First-principles data

When orthorhombic NbPt (space group Pmma, no. 51) is calculated with r2SCAN, the V/N is 16.2 Å3/atom.

We ran LDA on CaMg2Sb2 (space group I4/mmm) (remark: doubtful: it includes the strain energy of another functional's geometry) and found that its formation energy from the elements is -0.58 eV atom⁻¹.

We ran rev-vdW-DF2 on trigonal NbSeS (space group P-3m1, no. 164) (2/2 superlattice) and found that its V/N is 20.3 Å3/atom.

When a two-dimensional structure of MnSeTe is calculated with HSE03, the calculated electronic band gap is 0.00 eV.